Simulation summary

We ran r²SCAN on α-Ga2O3 (R-3c) doped with Ta on 1.56% of the Ga sites (6.5×10²⁰ cm⁻³) (periodic array of neutral dopants, undoped r2SCAN lattice, site symmetry 1, no SOC) (remark: the same calculation in HSE06 missed its lab check; another form is close in energy, and other methods may prefer it) and found that its optical effective mass along c (undoped host with as many electrons in rigid bands) is 0.385 m_e and its optical effective mass perpendicular to c (undoped host with as many electrons in rigid bands) is 0.368 m_e.
We ran r²SCAN on InGaZnO4:I (R3m) at a doping concentration of 7.7×10²⁰ cm⁻³ (1.56% of O replaced) (separate Ga and Zn layers, neutral dopants (periodic supercell), site neighbored by 1 Ga and 3 Zn, pristine r2SCAN lattice, spin-orbit coupling excluded) (remark: the same calculation in HSE06 missed its lab check) and found that its optical effective mass along c (undoped host with as many electrons in rigid bands) is 0.395 m_e and its optical effective mass perpendicular to c (undoped host with as many electrons in rigid bands) is 0.389 m_e.
We ran HSE06 on r²SCAN geometries on Si3Ge (P-4m2) with Be on 2.08% of the Si sites (7.5×10²⁰ cm⁻³) (ordered alloy, periodic array of neutral dopants, site beside 2 Si and 2 Ge, at the undoped r2SCAN lattice, site symmetry mm2, no spin-orbit coupling) (remark: this method missed its lab check; another form is close in energy, and other methods may prefer it) and found that its optical effective mass along c (undoped host with as many holes in rigid bands) is 0.374 m_e and its optical effective mass perpendicular to c (undoped host with as many holes in rigid bands) is 0.375 m_e.
When 2H-stacked WS2 (P63/mmc) in which chlorine substitutes for 2.08% of the sulfur atoms (impurity density 7.7×10²⁰ cm⁻³) (bulk layered, fixed cell of the undoped crystal (r2SCAN+rVV10), periodic neutral dopants, 3m site, SOC excluded) is calculated with r²SCAN on r²SCAN+rVV10 geometries (remark: the same calculation in HSE06 missed its lab check; another form is close in energy, and other methods may prefer it), the optical effective mass along c (undoped host with as many electrons in rigid bands) is 0.586 m_e and the optical effective mass perpendicular to c (undoped host with as many electrons in rigid bands) is 0.642 m_e.
We ran r²SCAN on H-doped Zn2SnO4 (P4122) with 1.56% of the O sites substituted (7.7×10²⁰ cm⁻³) (neutral charge state, periodic dopant images, 3 Zn and 1 Sn nearest neighbours, cell held at the pristine r2SCAN lattice, site symmetry 1, SOC neglected) (remark: the same calculation in HSE06 missed its lab check) and found that its optical effective mass along c (undoped host with as many electrons in rigid bands) is 0.403 m_e and its optical effective mass perpendicular to c (undoped host with as many electrons in rigid bands) is 0.397 m_e.